Formula  Symmetry  Case  Method  Remark  Result
α-quartz GeO$_2$  -  magnesium substituting for germanium (Mg$_\text{Ge}$), net spin 4 μB at charge +2 and 3 μB at charge +1, in a metastable form at charge +1  HISS  it has rearranged away from the named sites; the same atoms are lower as another defect; the spin is unsure; a real capture probably passes through an excited state; such barriers missed their lab check, and real ones can be far lower  classical hole-capture energy barrier from the crossing of the configuration-coordinate curves, initial charge +1 0.01 eV; Marcus barrier for valence-band hole capture by the +1 charge state 0.00 eV
4H-SiC  P63mc  Al on C's site, 4H polytype, hexagonal (h) C site, charge +3, 2 unpaired electrons, Al relaxed off the site, like an interstitial beside a vacancy, no free-carrier scattering, 1e20 defects/cm³, averaged over directions  HSE06 (partly with r²SCAN force constants) + T-matrix and Boltzmann transport  the same calculation in r2SCAN missed its lab check on dopants that give free carriers; leaves out scattering by the defect's spin or reorientation; from a small supercell, whose images affect the defect strongly  lattice thermal conductivity κ$_L$ at room temperature in the mass-only approximation for defect scattering 408 W/m-K
reaction Ti(CH3CH(CH2)CH3)CpCl2* → Ti(CH3C(CH2)CH3)CpCl2* + H* on Al-terminated γ-TiAl(110)  -  -  rev-vdW-DF2  this method missed its lab check; the barrier may be far too high, as the path may not begin at the reactant's lowest pose; further bonds break past the saddle  activation barrier relative to the adsorbed reactant 0.67 eV
Ru(0001), with a quarter layer of O in hcp hollows (2×2)  -  C atom (in C2H5Zn; bonded to 2 H, C and Zn) of reacted ZnEt2 (split into C2H5Zn (on Ru) and C2H5 (on Ru)), coverage 0.57 per nm²  PBEsol ΔSCF on r²SCAN+rVV10 geometries  its lab check passed, but had no case like this; other products may be lower  C 1s core-level binding energy relative to E$_F$ (calibrated against one experimental peak) 283.21 eV
Pd$_2$Si  P$\bar{6}$2m  platinum diffusing by the vacancy mechanism, on Pd's site, paired with a vacancy of Pd  PBEsol on r²SCAN geometries  not checked against measurements; activation energies built on it missed their lab check  activation energy for migration in the [001] direction 1.32 eV; upper bound on the barrier to 3D long-range migration, E$_m$ 1.49 eV; energy of the highest solute–vacancy exchange transition state above the lowest-energy solute–vacancy pair 1.06 eV
zircon-type HfSiO$_4$  -  titanium substituting for hafnium (Ti$_\text{Hf}$), charge -2, spin 1, about Cs symmetry, nucleus: Si with 4 O at 1.60 to 1.63 Å, 3.53 Å from the atom with the most spin  PBEsol on HSE06 geometries  -  Voronoi spin population of the atom 0.007 electrons
ferroelectric orthorhombic (Pca2_1) Hf$_{0.5}$Zr$_{0.5}$O$_2$(001) sandwiched between short-circuited Si-terminated CoSi$_2$(001) electrodes  -  8 cation planes thick, ordered alloy, fluorite-type CoSi2 strained to fit the film, abrupt single-domain model, polarization counted from cubic fluorite, with 1/2 H added for each outermost cation at its top interface, at the top electrode  LDA on r²SCAN+rVV10 geometries  the same calculation in r2SCAN+rVV10 missed its lab check; the electrode is strained by up to 5.1%; includes any change in the interface's bonding  change in electron Schottky barrier height on polarization reversal (P away from minus toward the electrode) 0.26 eV
single Ag atom adsorbed on Al(100)  -  -  RPBE  the same calculation in r2SCAN+rVV10 missed its lab check on metal adatoms  adatom adsorption energy, E$_{ads}$ = E(slab+atom) − E(slab) − E(atom) -2.167 eV
θ-Al2O3  C2/m  F on O's site next to Mg on Al's site, charge +1, spin 1/2, on the O site with 3 Al at a mean 1.83 Å and the Al site with 6 O at a mean 1.93 Å, about C1 symmetry, nucleus: O with 3 Al at 1.76 to 1.89 Å, 2.95 Å from the atom with the most spin  r²SCAN on HSE06 geometries  HSE06, which gave the structure, may spread the hole too far; in a test radical the isotropic part was over 25% off the all-electron value  ¹⁷O Fermi contact term -9.63 MHz; anisotropic ¹⁷O hyperfine coupling constant b (A∥ = a + 2b) -10.0 MHz
amorphous oxide with a metal composition of In:Ga:Zn = 4:1:1  -  O atom (of those within 4 Å) whose 1s level changes most at an O vacancy (charge 0)  HSE06 on r²SCAN geometries  such values missed their lab check; a learned potential made the glass; some sites may ionize in a larger cell; some sites aren't minima in HSE06; some sites include a lasting rearrangement of the glass  average absolute ¹⁷O quadrupole coupling constant C_Q for 25 sites 3.76 MHz; 25-site minimum of the magnitude of C_Q = eQV_zz/h for O-17 1.13 MHz; ¹⁷O C_Q magnitude (max of 25 sites) 6.22 MHz; 1σ spread in the magnitude of C_Q(¹⁷O) across 25 sites 1.49 MHz; mean absolute ¹⁷O NQCC (C_Q) for the 4 sites with a first coordination shell of 2 In and 1 Ga 4.70 MHz; mean absolute ¹⁷O NQCC (C_Q) for the 3 sites with a first coordination shell of 2 In and 1 Zn 5.45 MHz
amorphous Ga-Zn mixed oxide with a molar Ga-to-Zn ratio of 5:1  -  O atom (bonded to 2 Ga and 1 Zn; to 2 Ga and 2 Zn without the defect; 2.84 Å from the defect) at an O vacancy (charge +2; the missing O was bonded to 3 Ga; nearest metals Ga at 2.0 Å, Ga at 2.1 Å, Ga at 2.7 Å, Ga at 2.7 Å and Zn at 3.2 Å)  HSE06 on r²SCAN geometries  such values missed their lab check; a learned potential made the glass  oxygen-17 quadrupolar coupling C_Q -5.17 MHz
gaseous Co(SiH3)(CO)3  -  name: tricarbonyl(silyl)cobalt  CCSD(T)//ωB97X-D3(BJ)  not checked against measurements; a large triples correction; spin-contaminated  adiabatic ionization energy (AIE) including structural rearrangement of the cation 7.96 eV
wurtzite AlN  P63mc  C on N's site next to Ca on Al's site, charge 0, atom: Al with 3 N at 1.86 to 1.88 Å and 1 C at 1.94 Å, 1.9 Å from the defect  PBEsol ΔSCF on r²SCAN geometries  such values missed their lab check, which had only other elements  binding-energy shift of the Al 2p photoemission peak from its position in the defect-free material -0.31 eV
α-cristobalite SiO$_2$ (101) with silanol number α$_{OH}$ = 4.9 nm⁻² (single silanols)  -  C atom (in C10H10O3Sc; bonded to H, 2 C and Sc; C-C 1.41 to 1.42 Å, C-Sc 2.45 Å; one of 5 alike) of the adsorbed product of the step O-Sc(C5H5)2* + O3 → O-Sc(C5H5)(C5H5O3)* (earlier: ScCp3 binds at O-H and loses Cp as CpH), coverage 0.61 per nm²  HSE06 ΔSCF on r²SCAN+rVV10 geometries  not checked against measurements; the product may have lower forms  core-level C 1s binding-energy shift (relative to C bonded to H, 2 C and Sc in gaseous ScCp3) 0.16 eV
amorphous In-Ga oxide (In:Ga = 1:5)  -  O atom (neighbours Ga at 1.83 Å (which has 4 O), Ga at 1.97 Å (5 O), In at 2.07 Å (4 O); 2.43 Å from the defect) at an O vacancy holding one H (charge +1; as H on metal; the missing O was bonded to 1 In and 2 Ga; nearest metals Ga at 1.7 Å, In at 2.2 Å, Ga at 2.8 Å, Ga at 3.0 Å and Ga at 3.3 Å)  HSE06 on r²SCAN geometries  such values missed their lab check; a learned potential made the glass; includes a lasting rearrangement of the glass  oxygen-17 quadrupolar coupling C_Q 5.87 MHz; electric-field-gradient (EFG) asymmetry η 0.60
slab of Ge(111) whose top-layer atoms are each capped with one H  -  etch step (*Ge)3GeCl + HCl(g) → (*Ge)2GeCl2 + *GeH (HCl breaking the Ge-Ge back bond), 1.25 nm² cell  HSE06-D3(BJ)//r²SCAN+rVV10  its k-points omit Γ, so the gap may be too wide  calculated electronic band gap of the thin slab prior to the step, with surface states included 1.82 eV; position of the slab's highest filled level prior to reaction, with the vacuum level set to zero -5.17 eV; lowest unoccupied level of the slab relative to the vacuum level before reaction -3.35 eV; calculated E$_{gap}$ (thin slab, incl. surface states, TS) 1.50 eV; calculated electronic gap of the thin slab model with surface-bound products, counting surface states 1.87 eV
Mg interstitial in a-ZrO$_2$  -  charge +2, mean over cells  DD-PBE0 on r²SCAN geometries  not checked against measurements; a learned potential made the glass  migration barrier over 10 Å from the lowest-energy site 3.09 eV
P in a subsurface interstice of the Mo/Si-terminated tetragonal MoSi$_2$(110) slab  -  1.9 P atoms/nm², most stable site 2.15 to 4.3 Å deep  BEEF-vdW on rescaled rev-vdW-DF2 geometries  the same calculation in rev-vdW-DF2 missed its lab check on pure metals; metastable, as a structure with a displaced host atom lies over 1 eV lower  reaction energy ΔE for PH$_3$(g) → absorbed P + 3/2 H$_2$(g) (ΔE < 0 exothermic) 5.26 eV; energy difference ΔE with respect to P at the surface adsorption site 6.97 eV
amorphous oxide with a metal composition of In:Ga:Zn = 5:1:3  -  O atom (neighbours In at 2.05 Å (which has 5 O), Zn at 2.05 Å (4 O), Zn at 2.06 Å (4 O), In at 2.16 Å (5 O); 2.5 Å from the defect) at an O vacancy (charge +2; the missing O was bonded to 2 In and 2 Zn; nearest metals In at 2.3 Å, In at 2.5 Å, Zn at 2.5 Å, Zn at 2.7 Å and Zn at 2.8 Å), 1 eV broadening, energy scale calibrated to ZnO's measured peak  LAK with a full core hole on r²SCAN geometries  such values missed their lab check; a learned potential made the glass; includes a lasting rearrangement of the glass  onset energy of the oxygen K-edge NEXAFS spectrum at the 0.25 Mb level 531.68 eV; E$_{centroid}$ (O K-edge XAS, 528–548 eV) 538.36 eV; O K-edge XANES peak energy (peak 1 of 4) 532.9 eV; position of the 2nd of 4 oxygen K-edge absorption peaks 534.3 eV; energy of the 3rd of 4 peaks in the O K-edge XAS spectrum 536.2 eV; location of the 4th of 4 maxima in the O K-edge absorption cross-section 539.8 eV
m-HfO$_2$  -  zirconium–sulfur complex (Zr$_\text{Hf}$–S$_\text{O}$), charge -1, spin 1/2, on the O site with 3 Hf at a mean 2.08 Å, about C1 symmetry, nucleus: Hf with 7 O at 2.05 to 2.25 Å, 3.49 Å from the atom with the most spin  r²SCAN on HSE06 geometries  -  Voronoi spin population of the atom 0.015 electrons
interstitial O atom in the vicinity of the a-HfO$_2$/a-InGa$_3$Zn$_2$O$_8$ interface  -  0.2 Å into the amorphous InGa3Zn2O8 from interface 1, bonded to 1 Hf + 1 O + 1 Zn at charge 0, bonded to 1 Hf + 1 In + 1 Zn at charge -2  r²SCAN  one site in one model; a metastable level in HSE06; the glass itself may hold the carrier; includes a wider rearrangement of the stack; the defect moves or rebonds away from this site; not converged with the cell's size; its depth differs with its charge; the same calculation in HSE06 missed its lab check  defect level (-1/-2) above E$_V$ of a-InGa$_3$Zn$_2$O$_8$ 0.91 eV
Ti substituting for Sc at the coincidence interface of Al3Sc(111) with Ti(0001)  -  one solute atom per 0.87 nm², matched at 1:4 surface cells, rotated by 0°, Ti strained by -1.6% and -1.6%  RPBE  the same calculation in r2SCAN missed its lab check; an idealized interface, with no sites tried inside the Ti; the conductor would break within itself first  change in Griffith work of interfacial separation per solute atom (Rice-Wang, negative if embrittling), solute on the titanium fracture surface 3.16 eV
gaseous SO2Br  -  name: bromodioxosulfur  binary-encounter-Bethe (BEB) theory on G0W0 levels//ωB97X-D3(BJ)  not checked against measurements  total electron-impact ionization cross section at 12 eV 0.0884 Å²; total electron-impact ionization cross section at 15 eV 1.05 Å²; total electron-impact ionization cross section at 20 eV 3.01 Å²; total electron-impact ionization cross section at 30 eV 6.06 Å²; total electron-impact ionization cross section at 50 eV 8.76 Å²; total electron-impact ionization cross section at 70 eV 9.48 Å²
host-atom diffusion along the Σ9 (114)[1$\bar{1}$0] symmetric tilt CSL boundary in Au (fcc)  -  -  GGA-PBEsol  the same calculation in r2SCAN missed its lab check; may depend on the cell's width  Au SIA migration energy along [22$\bar{1}$] 0.47 eV